| Formula | Theory | Remark | Rate per path of descending the step by exchange (25 °C) [s⁻¹] | Rate per path of descending the step by exchange (100 °C) [s⁻¹] | Rate per path of descending the step by exchange (250 °C) [s⁻¹] | Rate per path of descending the step by exchange (400 °C) [s⁻¹] |
|---|---|---|---|---|---|---|
| one adsorbed Cu atom at an A-type step (square microfacet) of Cu(111) with an alternating Cu–Al step edge | transition-state theory on r2SCAN+rVV10 | this method missed its lab check on barriers; the added element's arrangement is assumed; the prefactor is assumed, and may be tenfold off | 7.4e+07 | 5.7e+08 | 5.9e+09 | 2.2e+10 |